Relaxed structures from a DFT study of Al(N(CH3)2)3 adsorbed on Al-terminated RuAl(100) precovered with 16.1 O per nm²

They can include metastable forms and reference structures, such as a clean host or a free molecule. Learned potentials proposed many of the starting structures, and made any amorphous part.

A slab (Al73C6H18N3O26Ru54), relaxed in rev-vdW-DF2 with the first 72 atoms held:
180
Lattice="12.6974 0 0 0 12.6974 0 0 0 30" pbc="T T F"
Al 0 0 6
Al 4.233 0 6
Al 8.465 0 6
Al 2.116 2.116 6
Al 6.349 2.116 6
Al 10.581 2.116 6
Al 0 4.233 6
Al 4.233 4.233 6
Al 8.465 4.233 6
Al 2.116 6.349 6
Al 6.349 6.349 6
Al 10.581 6.349 6
Al 0 8.465 6
Al 4.233 8.465 6
Al 8.465 8.465 6
Al 2.116 10.581 6
Al 6.349 10.581 6
Al 10.581 10.581 6
Ru 2.116 0 7.496
Ru 6.349 0 7.496
Ru 10.581 0 7.496
Ru 0 2.116 7.496
Ru 4.233 2.116 7.496
Ru 8.465 2.116 7.496
Ru 2.116 4.233 7.496
Ru 6.349 4.233 7.496
Ru 10.581 4.233 7.496
Ru 0 6.349 7.496
Ru 4.233 6.349 7.496
Ru 8.465 6.349 7.496
Ru 2.116 8.465 7.496
Ru 6.349 8.465 7.496
Ru 10.581 8.465 7.496
Ru 0 10.581 7.496
Ru 4.233 10.581 7.496
Ru 8.465 10.581 7.496
Al 0 0 8.993
Al 4.233 0 8.993
Al 8.465 0 8.993
Al 2.116 2.116 8.993
Al 6.349 2.116 8.993
Al 10.581 2.116 8.993
Al 0 4.233 8.993
Al 4.233 4.233 8.993
Al 8.465 4.233 8.993
Al 2.116 6.349 8.993
Al 6.349 6.349 8.993
Al 10.581 6.349 8.993
Al 0 8.465 8.993
Al 4.233 8.465 8.993
Al 8.465 8.465 8.993
Al 2.116 10.581 8.993
Al 6.349 10.581 8.993
Al 10.581 10.581 8.993
Ru 2.116 0 10.489
Ru 6.349 0 10.489
Ru 10.581 0 10.489
Ru 0 2.116 10.489
Ru 4.233 2.116 10.489
Ru 8.465 2.116 10.489
Ru 2.116 4.233 10.489
Ru 6.349 4.233 10.489
Ru 10.581 4.233 10.489
Ru 0 6.349 10.489
Ru 4.233 6.349 10.489
Ru 8.465 6.349 10.489
Ru 2.116 8.465 10.489
Ru 6.349 8.465 10.489
Ru 10.581 8.465 10.489
Ru 0 10.581 10.489
Ru 4.233 10.581 10.489
Ru 8.465 10.581 10.489
Al 2.085 2.136 11.947
Al 10.624 2.07 11.931
Al 4.247 4.289 11.94
Al 8.471 4.253 11.895
Al 8.452 8.39 11.898
Al 4.208 8.521 11.901
Al 6.348 10.573 11.928
Al 6.357 2.071 11.958
Al 0.047 4.226 11.99
Al 2.163 6.336 11.985
Al 6.389 6.393 11.971
Al 10.597 6.403 11.982
Al 12.685 8.484 11.979
Al 2.068 10.631 11.953
Al 10.569 10.628 11.963
Al 8.474 12.594 12.031
Al 4.204 12.696 11.977
Al 12.671 12.658 11.961
Ru 4.218 2.2 13.328
Ru 6.42 4.249 13.333
Ru 10.579 0.003 13.444
Ru 2.06 0.059 13.386
Ru 12.685 2.074 13.406
Ru 8.556 2.17 13.376
Ru 2.184 4.246 13.438
Ru 10.533 4.196 13.37
Ru 8.528 6.308 13.419
Ru 0.038 6.395 13.441
Ru 6.311 8.547 13.442
Ru 12.64 10.523 13.444
Ru 4.286 6.464 13.453
Ru 2.155 8.57 13.516
Ru 10.478 8.581 13.506
Ru 4.127 10.598 13.548
Ru 6.316 12.595 13.467
Ru 8.432 10.279 13.555
O 4.749 8.031 14.591
Al 6.211 2.337 14.934
O 2.802 9.948 14.915
Al 4.12 0.342 14.952
Al 0.081 4.057 15.005
O 11.474 5.305 14.963
O 1.257 7.339 14.952
O 7.468 1.071 15.052
Al 8.564 4.118 15.25
O 5.243 11.664 15.216
Al 8.621 12.382 15.178
Al 10.635 2.017 15.252
O 7.127 9.333 15.251
Al 12.502 8.385 15.37
Al 5.546 5.249 15.556
O 8.788 5.865 15.613
Al 2.639 6.131 15.608
Al 7.654 7.463 15.586
O 0.243 10.113 15.592
O 2.51 12.634 15.58
O 10.334 0.256 15.686
O 4.57 1.991 15.673
O 12.395 2.367 15.704
O 6.782 3.898 15.72
O 1.679 4.571 15.65
Al 10.359 6.835 15.705
Al 11.593 11.526 15.925
Al 3.148 3.27 16.02
Al 1.754 11.041 16.034
Al 1.095 1.17 16.085
O 9.587 3.056 16.166
Al 9.128 9.862 16.172
O 4.082 4.714 16.327
O 6.191 6.74 16.373
Al 4.747 7.866 16.369
Al 6.25 10.703 16.381
O 9.059 8.12 16.452
O 7.968 11.305 16.497
O 11.708 7.466 16.586
O 0.302 12.375 16.567
O 3.235 7.226 16.826
O 10.579 10.477 16.804
O 2.155 2.216 16.935
O 5.174 9.393 17.098
H 4.525 0.64 17.614
H 6.278 0.927 17.823
H 1.824 8.626 17.785
N 2.413 10.694 17.868
C 5.406 0.366 18.207
H 0.501 9.77 18.237
N 5.655 11.615 18.174
H 2.565 0.08 18.421
C 1.572 9.535 18.351
Al 4.277 10.272 18.382
C 2.106 11.847 18.784
H 1.021 12.005 18.849
H 7.656 11.877 18.87
H 5.224 0.714 19.24
H 4.07 7.506 19.207
H 6.977 10.252 19.175
C 6.746 11.328 19.153
H 1.773 9.345 19.416
H 2.474 11.627 19.802
N 4.288 9.465 19.995
C 4.179 8.027 20.17
H 6.45 11.627 20.171
H 5.068 7.611 20.688
H 3.293 7.755 20.781
H 4.413 11.246 21.135
C 4.339 10.155 21.267
H 5.212 9.837 21.875
H 3.434 9.96 21.882

A slab (Al73C6H18N3O26Ru54), relaxed in rev-vdW-DF2 with the first 72 atoms held:
180
Lattice="12.6974 0 0 0 12.6974 0 0 0 30" pbc="T T F"
Al 0 0 6
Al 4.233 0 6
Al 8.465 0 6
Al 2.116 2.116 6
Al 6.349 2.116 6
Al 10.581 2.116 6
Al 0 4.233 6
Al 4.233 4.233 6
Al 8.465 4.233 6
Al 2.116 6.349 6
Al 6.349 6.349 6
Al 10.581 6.349 6
Al 0 8.465 6
Al 4.233 8.465 6
Al 8.465 8.465 6
Al 2.116 10.581 6
Al 6.349 10.581 6
Al 10.581 10.581 6
Ru 2.116 0 7.496
Ru 6.349 0 7.496
Ru 10.581 0 7.496
Ru 0 2.116 7.496
Ru 4.233 2.116 7.496
Ru 8.465 2.116 7.496
Ru 2.116 4.233 7.496
Ru 6.349 4.233 7.496
Ru 10.581 4.233 7.496
Ru 0 6.349 7.496
Ru 4.233 6.349 7.496
Ru 8.465 6.349 7.496
Ru 2.116 8.465 7.496
Ru 6.349 8.465 7.496
Ru 10.581 8.465 7.496
Ru 0 10.581 7.496
Ru 4.233 10.581 7.496
Ru 8.465 10.581 7.496
Al 0 0 8.993
Al 4.233 0 8.993
Al 8.465 0 8.993
Al 2.116 2.116 8.993
Al 6.349 2.116 8.993
Al 10.581 2.116 8.993
Al 0 4.233 8.993
Al 4.233 4.233 8.993
Al 8.465 4.233 8.993
Al 2.116 6.349 8.993
Al 6.349 6.349 8.993
Al 10.581 6.349 8.993
Al 0 8.465 8.993
Al 4.233 8.465 8.993
Al 8.465 8.465 8.993
Al 2.116 10.581 8.993
Al 6.349 10.581 8.993
Al 10.581 10.581 8.993
Ru 2.116 0 10.489
Ru 6.349 0 10.489
Ru 10.581 0 10.489
Ru 0 2.116 10.489
Ru 4.233 2.116 10.489
Ru 8.465 2.116 10.489
Ru 2.116 4.233 10.489
Ru 6.349 4.233 10.489
Ru 10.581 4.233 10.489
Ru 0 6.349 10.489
Ru 4.233 6.349 10.489
Ru 8.465 6.349 10.489
Ru 2.116 8.465 10.489
Ru 6.349 8.465 10.489
Ru 10.581 8.465 10.489
Ru 0 10.581 10.489
Ru 4.233 10.581 10.489
Ru 8.465 10.581 10.489
Al 2.085 2.135 11.948
Al 10.624 2.069 11.931
Al 4.246 4.289 11.94
Al 8.47 4.254 11.895
Al 8.453 8.39 11.899
Al 4.209 8.52 11.901
Al 6.348 10.574 11.928
Al 6.357 2.072 11.958
Al 0.047 4.226 11.99
Al 2.163 6.336 11.986
Al 6.389 6.393 11.972
Al 10.597 6.403 11.982
Al 12.687 8.483 11.979
Al 2.068 10.631 11.953
Al 10.568 10.629 11.963
Al 8.474 12.595 12.03
Al 4.204 12.696 11.978
Al 12.671 12.657 11.961
Ru 4.218 2.2 13.328
Ru 6.419 4.249 13.333
Ru 10.579 0.003 13.445
Ru 2.06 0.059 13.386
Ru 12.684 2.074 13.405
Ru 8.557 2.171 13.376
Ru 2.183 4.245 13.438
Ru 10.532 4.195 13.369
Ru 8.528 6.309 13.419
Ru 0.037 6.394 13.442
Ru 6.311 8.548 13.441
Ru 12.639 10.521 13.444
Ru 4.286 6.463 13.453
Ru 2.157 8.571 13.516
Ru 10.481 8.581 13.505
Ru 4.127 10.598 13.548
Ru 6.317 12.596 13.467
Ru 8.431 10.28 13.554
O 4.747 8.033 14.59
Al 6.212 2.337 14.934
O 2.803 9.949 14.915
Al 4.12 0.343 14.952
Al 0.079 4.057 15.005
O 11.472 5.304 14.963
O 1.259 7.338 14.952
O 7.47 1.073 15.053
O 7.128 9.333 15.25
O 5.244 11.665 15.216
Al 8.622 12.383 15.178
Al 10.635 2.017 15.254
Al 8.564 4.119 15.25
Al 12.505 8.384 15.371
Al 5.545 5.25 15.557
O 8.786 5.866 15.613
Al 2.64 6.129 15.609
Al 7.653 7.465 15.587
O 0.244 10.113 15.594
O 2.51 12.635 15.58
O 10.335 0.256 15.686
O 4.57 1.992 15.673
O 12.396 2.366 15.705
O 6.781 3.899 15.72
O 1.679 4.57 15.65
Al 10.358 6.836 15.705
Al 11.595 11.526 15.927
Al 3.147 3.27 16.019
Al 1.755 11.041 16.035
Al 1.095 1.17 16.087
O 9.587 3.057 16.166
Al 9.129 9.863 16.173
O 4.081 4.714 16.327
O 6.19 6.742 16.373
Al 4.746 7.867 16.367
Al 6.25 10.704 16.379
O 9.059 8.121 16.452
O 7.969 11.305 16.496
O 11.709 7.467 16.584
O 0.303 12.375 16.569
O 3.234 7.227 16.827
O 10.58 10.478 16.805
O 2.156 2.216 16.936
O 5.176 9.393 17.097
H 4.523 0.639 17.613
H 6.276 0.927 17.819
H 1.824 8.625 17.784
N 2.416 10.693 17.868
C 5.405 0.366 18.205
H 0.502 9.77 18.24
N 5.656 11.615 18.172
H 2.566 0.08 18.42
C 1.574 9.534 18.351
Al 4.28 10.271 18.381
C 2.11 11.846 18.785
H 7.66 11.88 18.861
H 1.025 12.002 18.855
C 6.75 11.331 19.148
H 5.224 0.713 19.238
H 4.064 7.508 19.21
H 6.984 10.255 19.172
H 1.778 9.343 19.416
H 2.484 11.628 19.801
N 4.294 9.466 19.995
C 4.187 8.028 20.172
H 6.458 11.633 20.166
H 5.082 7.611 20.678
H 3.309 7.755 20.794
H 4.431 11.249 21.129
C 4.356 10.158 21.265
H 5.234 9.841 21.867
H 3.457 9.966 21.888

A slab (Al72O26Ru54), relaxed in rev-vdW-DF2 with the first 72 atoms held:
152
Lattice="12.6974 0 0 0 12.6974 0 0 0 30" pbc="T T F"
Al 0 0 6
Al 4.233 0 6
Al 8.465 0 6
Al 2.116 2.116 6
Al 6.349 2.116 6
Al 10.581 2.116 6
Al 0 4.233 6
Al 4.233 4.233 6
Al 8.465 4.233 6
Al 2.116 6.349 6
Al 6.349 6.349 6
Al 10.581 6.349 6
Al 0 8.465 6
Al 4.233 8.465 6
Al 8.465 8.465 6
Al 2.116 10.581 6
Al 6.349 10.581 6
Al 10.581 10.581 6
Ru 2.116 0 7.496
Ru 6.349 0 7.496
Ru 10.581 0 7.496
Ru 0 2.116 7.496
Ru 4.233 2.116 7.496
Ru 8.465 2.116 7.496
Ru 2.116 4.233 7.496
Ru 6.349 4.233 7.496
Ru 10.581 4.233 7.496
Ru 0 6.349 7.496
Ru 4.233 6.349 7.496
Ru 8.465 6.349 7.496
Ru 2.116 8.465 7.496
Ru 6.349 8.465 7.496
Ru 10.581 8.465 7.496
Ru 0 10.581 7.496
Ru 4.233 10.581 7.496
Ru 8.465 10.581 7.496
Al 0 0 8.993
Al 4.233 0 8.993
Al 8.465 0 8.993
Al 2.116 2.116 8.993
Al 6.349 2.116 8.993
Al 10.581 2.116 8.993
Al 0 4.233 8.993
Al 4.233 4.233 8.993
Al 8.465 4.233 8.993
Al 2.116 6.349 8.993
Al 6.349 6.349 8.993
Al 10.581 6.349 8.993
Al 0 8.465 8.993
Al 4.233 8.465 8.993
Al 8.465 8.465 8.993
Al 2.116 10.581 8.993
Al 6.349 10.581 8.993
Al 10.581 10.581 8.993
Ru 2.116 0 10.489
Ru 6.349 0 10.489
Ru 10.581 0 10.489
Ru 0 2.116 10.489
Ru 4.233 2.116 10.489
Ru 8.465 2.116 10.489
Ru 2.116 4.233 10.489
Ru 6.349 4.233 10.489
Ru 10.581 4.233 10.489
Ru 0 6.349 10.489
Ru 4.233 6.349 10.489
Ru 8.465 6.349 10.489
Ru 2.116 8.465 10.489
Ru 6.349 8.465 10.489
Ru 10.581 8.465 10.489
Ru 0 10.581 10.489
Ru 4.233 10.581 10.489
Ru 8.465 10.581 10.489
Al 2.074 2.133 11.94
Al 10.625 2.052 11.914
Al 8.439 4.241 11.857
Al 4.266 4.308 11.935
Al 6.402 6.4 11.938
Al 8.47 8.408 11.945
Al 6.327 10.563 11.935
Al 4.193 0.011 11.96
Al 6.356 2.119 11.975
Al 0.056 4.218 11.984
Al 2.19 6.312 11.955
Al 10.612 6.406 11.953
Al 4.25 8.497 11.953
Al 12.647 8.457 11.95
Al 2.059 10.637 11.995
Al 10.54 10.588 12.004
Al 12.663 12.61 12.023
Al 8.454 12.654 12.011
Ru 4.198 2.212 13.33
Ru 10.525 0.01 13.444
Ru 2.099 0.066 13.417
Ru 12.672 2.076 13.397
Ru 8.58 2.252 13.402
Ru 10.511 4.145 13.351
Ru 6.415 4.319 13.37
Ru 8.579 6.219 13.381
Ru 0.072 6.365 13.4
Ru 4.371 6.43 13.391
Ru 2.125 8.465 13.414
Ru 6.393 8.474 13.432
Ru 6.282 12.652 13.436
Ru 2.224 4.219 13.451
Ru 10.43 8.503 13.546
Ru 12.603 10.409 13.496
Ru 8.371 10.47 13.481
Ru 4.2 10.605 13.507
O 1.351 7.141 14.819
O 11.613 5.219 14.894
Al 4.14 0.41 15.039
O 7.403 1.176 15.024
Al 6.151 2.464 14.992
Al 0.195 3.975 15.021
O 2.922 9.755 15.014
O 5.271 11.709 15.133
Al 8.505 12.46 15.22
Al 10.634 2.02 15.254
Al 8.482 4.207 15.329
O 7.308 9.208 15.273
O 4.236 7.066 15.425
Al 1.546 11.077 15.361
Al 7.894 7.385 15.545
O 9.073 5.866 15.606
Al 10.721 6.726 15.627
O 10.247 0.282 15.677
O 12.399 2.324 15.726
O 6.67 4.075 15.729
O 1.76 4.581 15.68
O 9.548 8.214 15.726
O 0.332 9.797 15.719
O 2.56 12.587 15.652
O 4.569 2.058 15.81
Al 5.525 5.629 15.912
Al 2.685 6.165 15.876
Al 11.483 11.506 15.857
Al 9.078 9.938 15.982
Al 1.118 1.116 16.118
O 9.514 3.046 16.1
Al 6.222 10.467 16.058
Al 3.187 3.325 16.193
Al 0.637 8.111 16.236
Al 3.77 8.648 16.231
O 0.286 12.273 16.36
O 7.793 11.312 16.453
O 4.02 4.869 16.564
O 6.673 6.728 16.558
O 11.979 7.191 16.719
O 10.444 10.546 16.794
O 2.322 7.747 16.943
O 5.009 9.604 16.924
O 2.116 2.228 16.956
